HSE predicts that a (001)-oriented film of Hf4VC5 (approx. thickness: 11 Å, orientation: {100} (parent cubic basis), substitution: B for outermost C) has a computed energy band gap of 0.00 eV.
r2SCAN+D3(BJ) predicts that a sheet of VSe2 [Cmce] (4 layers) has an E_vac − E_CBM of 5.32 eV.
r²SCAN predicts that the neutral nickel vacancy in full-Heusler NbNi2Sn (32-site supercell) has an average outward displacement of the defect's nearest neighbors of -0.030 Å and a largest host-atom relaxation distance of 0.081 Å.
MS1 predicts that Mg2MnGaN4 [Pmn2_1] has a hole conductivity effective mass (directional harmonic mean) of 1.459 mₑ and a highest spin magnetic moment among all atomic sites of 1.705 μ_B.
r²SCAN gives Mn3Cr4Fe3CoSi5 [R3m] (remark: doubtful) a D_calc of 6.573 g/cc, a mean nearest-neighbour distance of 2.426 Å, an a of 8.079 Å, a unit cell dimension c of 9.919 Å, an average distance between Cr and its 14 nearest neighbours of 2.641 Å and an average distance between Co and its 14 nearest neighbours of 2.646 Å.
GGA-PBEsol predicts that SrMgPd4Sn2 [R-3m] has a cell volume per atom of 19.6 Å³/atom.
HSE gives a (110)-oriented ZrTiPd2 surface [P4/mmm] (film thickness 6.5 Å) a computed energy band gap of 0.00 eV.
AM05 predicts that silver-site cadmium in AgC2N2H4S [P-1] (substitution level 1/6) has a net spin magnetisation per cell of 0.999 μ_B and a highest spin magnetic moment among all atomic sites of 0.248 μ_B.